compound, case, theory, remark, thermochemical threshold energy at 0 K [eV]
gas-phase DEA reaction SiF3O + e⁻ → SiOF2⁻ + F, -, CCSD(T)//ωB97X-D3(BJ), not checked against measurements, 2.69
gas-phase ion-pair formation e⁻ + AlMe(OMe) → AlMe⁺ + OCH3⁻ + e⁻, -, r²SCAN-D4//ωB97X-D3(BJ), not checked against measurements, 9.65
gas-phase ion-pair formation e⁻ + AlMe(NH3) → Al(NH3)⁺ + CH3⁻ + e⁻, -, B2GP-PLYP-D3(BJ)//ωB97X-D3(BJ), not checked against measurements, 7.82
the gas-phase dissociative electron attachment e⁻ + TiCl4(AsH3) → TiCl3(AsH3) + Cl⁻, -, r²SCAN-D4//ωB97X-D3(BJ), not checked against measurements, 0.13
the gas-phase dissociative ionization e⁻ + AlMe2(OH2) → AlMe(OH2) + CH3⁺ + 2 e⁻, -, ωB97M-V//ωB97X-D3(BJ), not checked against measurements, 11.72
gas-phase DEA reaction SiBr2 + e⁻ → SiBr⁻ + Br, -, CCSD(T)//ωB97X-D3(BJ), not checked against measurements, 2.27
the gas-phase dissociative ionization e⁻ + SiHClBrI → SiHClI⁺ + Br + 2 e⁻, -, CCSD(T)//ωB97X-D3(BJ), not checked against measurements, 11.37
gas-phase dissociative ionization e⁻ + SnH2Et2 → SnHEt2 + H⁺ + 2 e⁻, -, r²SCAN-D4//ωB97X-D3(BJ), not checked against measurements, 16.69
gas-phase dissociative ionization e⁻ + HNiPr2 → NHiPr + iPr⁺ + 2 e⁻, parent molecule: diisopropylamine, PBE0-D3(BJ)//ωB97X-D3(BJ), -, 10.61
gas-phase electron-impact dissociative ionization e + YBr3 → YBr2⁺ + Br + 2e, -, CCSD(T)//ωB97X-D3(BJ), not checked against measurements, 11.25
gas-phase dissociative electron attachment e⁻ + CuCp(OH) → CuCp + OH⁻, -, B2GP-PLYP-D3(BJ)//ωB97X-D3(BJ), not checked against measurements; the double hybrid and the other functionals disagree, 0.43
gas-phase electron-impact dissociative ionization e + CH3F → CH2F⁺ + H + 2e, -, r²SCAN-D4//ωB97X-D3(BJ), -, 13.31